crystal; space group; system; theory; remark; result
Ne–Ta pair (neutral atoms, isolated); -; lowest state found, referenced to the free atoms; scalar-relativistic r2SCAN; not checked against measurements; "two-body interaction energy at 0.6 Å separation 577.5 eV; two-body interaction energy at 0.7 Å separation 325.8 eV"
gas-phase dissociative electron attachment e⁻ + Ru(allyl)2(CO)2 → Ru(allyl)(CO)2 + allyl⁻; -; -; B2GP-PLYP-D3(BJ)//ωB97X-D3(BJ); not checked against measurements; thermodynamic threshold (T = 0 K) 2.23 eV
the reaction cyclo[CCCH2CH2CCHCH2CH]* + O* → cyclo[CCCH2CHCCHCH2CH]* + OH* on Ir(111); -; -; r2SCAN+rVV10//rev-vdW-DF2; "the same calculation in rev-vdW-DF2 missed its lab check; the barrier may be too low, as DFT didn't follow the whole path"; barrier height from the separately adsorbed reactants 1.61 eV
a-Ta3N5; -; reaction Ta-N + H2O → Ta-OH + H-N of one molecule with one Ta-N bond, in the pristine host without the molecule, for one 1.91 Å bond chosen as representative, with 4 N around the target Ta and 3 Ta around the leaving N, at 109° and 133° to the bond; r2SCAN+rVV10; a learned potential made the glass; "Bader effective charge of the Ta being attacked 2.43 e; Bader charge on the leaving N atom -1.47 e"
Si2=N• dangling bond near the Si3N4/polar GaN interfaces; -; 3.3 Å into the amorphous Si3N4 from interface 2, the N face, (000-1), of GaN against Si3N4, total charge 0, reaction: N-H → bare N + H on a nearby anion; RPBE + transition-state theory with a kT/h prefactor; "one path at one site in one model; not checked against measurements"; "zero-point-corrected log10 of the reverse reaction rate in s⁻¹ at 125 °C 10.2; zero-point-corrected log10 of the reverse reaction rate in s⁻¹ at 400 °C 11.5"
zinc-blende gallium phosphide; F-43m; Cu(i) center, Δμi = 0 for all elements, relative to the elemental phases; rev-vdW-DF2 with HSE06 band edges; "a lower state may be missing; not checked against measurements"; "defect formation energy E^f for a mid-gap Fermi level 1.81 eV; favoured charge state with the Fermi energy at the middle of the band gap 1 e"
Br–Hg pair (neutral atoms, isolated); -; lowest state found, referenced to the free atoms; scalar-relativistic r2SCAN; not checked against measurements; "two-body interaction energy at 0.35 Å separation 9579.7 eV; two-body interaction energy at 0.4 Å separation 6612.9 eV; two-body interaction energy at 0.45 Å separation 4666.4 eV; two-body interaction energy at 0.5 Å separation 3320.8 eV; two-body interaction energy at 0.6 Å separation 1772.1 eV; two-body interaction energy at 0.7 Å separation 1025.6 eV"
4H-SiC/SiO2 heterostructure formed on the polar faces (model no. 4); -; "O atom (bonded to 2 Si at 1.63 to 1.65 Å with an angle of 131°; 3.0 Å from the defect's centre; 0.9 Å into the amorphous SiO2 from the interface at the Si face (0001) of 4H-SiC) at a regular C-C bond with added H (charge -1; 0.5 Å into the 4H-SiC from the interface at the Si face (0001) of 4H-SiC) in a stack"; HSE06; "one small model of the interface; the named bond stays whole, and another breaks"; O IAO charge (ground state) -0.91 e
isolated ZnO(0001) slab of 2 cation planes built from the P6_3mc wurtzite phase; -; 2×2 surface unit cell (36 Å²) with 2 each of OH⁻ and H⁺ adsorbed on the positive and negative sides, respectively; PBEsol on r2SCAN+rVV10 geometries; not checked against measurements; "E_surf (mean of both faces, relative to the crystal and free H2O at 0 K) 0.4 J m⁻²; energy with respect to bulk wurtzite (P63mc) and gas-phase H2O at 0 K 246.1 meV per cation"
reaction Ru(Me-amd)2(CO)2* → Ru(Me-amd)(CO)2* + Me-amd* on Ru(0001) precovered with 5.0 H per nm²; -; 1.59 nm² cell, Me-amd: N,N'-dimethylacetamidinate; r2SCAN+rVV10//rev-vdW-DF2; "the same calculation in rev-vdW-DF2 missed its lab check on clean surfaces' barriers; the search may have missed a lower arrangement of the layer; DFT didn't follow the whole path; the clean surface's value is doubtful"; transition-state energy relative to that on the clean surface, both referenced to the gas phase 0.08 eV
amorphous InGaZnO4; -; O atom (neighbours Ga at 1.89 Å (which has 5 O), Zn at 2.11 Å (4 O), In at 2.18 Å (6 O), In at 2.20 Å (6 O)), defect-free, quenched sample 4, 1 eV broadening, energy scale calibrated to ZnO's measured peak; r2SCAN with half a core hole; "such values missed their lab check; a learned potential made the glass"; "E_onset (O K-edge, σ = 0.25 Mb) 531.76 eV; spectral centroid Ec of the oxygen K-edge absorption in the range 528 to 548 eV 539.00 eV; energy of the 1st of 3 peaks in the oxygen K-edge X-ray absorption spectrum 534.1 eV; hν at the 2nd of 3 O K-edge absorption maxima 536.6 eV; E_peak (O K-edge absorption, peak 3 of 3) 539.1 eV"
Ag on Ru's site in amorphous Ru80P20; -; mean over sites; RPBE on r2SCAN geometries; "not checked against measurements; a learned potential made the glass"; formation energy of the substitutional atom, bulk Ag and Ru references 1.21 eV
arsenic triselenide; C2/m; Ti(i) center; HSE06; "a lower state may be missing; the guest may have taken a host atom's site; less sure for a partly filled d or f shell; a charge may not be stable; this method missed its lab check"; "ε(3+/4+) − Ev 0.24 eV; Ec − ε(3+/4+) 0.78 eV"
[SiO2(C2H5O2)(OH)]²⁻ anion in water; -; "tetrahedral, singlet, ligand bound by 1 alcohol O, protonated at alcohol O; ligand, in any protonation state: ethylene glycol"; B3LYP-D4/C-PCM with no outer waters; -; highest normal-mode frequency (harmonic) 3820 cm-1
a-InGaZnO (In:Ga:Zn = 5:1:6); -; "O atom (bonded to 1 In, 1 Ga and 2 Zn; 2.83 Å from the defect) at interstitial H (charge -1; as a hydroxyl; nearest metals Zn at 2.4 Å, Zn at 2.5 Å, Zn at 2.5 Å, Ga at 2.7 Å and In at 2.8 Å)"; r2SCAN; "not checked against measurements; a learned potential made the glass; it may ionize in a larger cell; metals trap two of the electrons, and in HSE06 such forms are almost never as stable as charge +1; includes a lasting rearrangement of the glass; without the cell's charged background, about 0.2 eV higher per unit of positive charge; with the core hole its sign may differ"; "O 1s XPS binding energy shift (initial-state approximation) referenced to the mean of all O sites in the defect-free film 0.28 eV; initial-state oxygen 1s core-electron binding energy minus that of the same atom without the defect 0.09 eV"
amorphous In-Ga oxide (In:Ga = 1:2); -; O atom (of those within 4 Å) whose 1s level changes most at interstitial H (charge -1); HSE06 ΔSCF on r2SCAN geometries; "not checked against measurements; a learned potential made the glass; some sites include a lasting rearrangement of the glass; most sites probably have a lower form"; O 1s binding energy shift scatter (1σ, 8 sites) 0.57 eV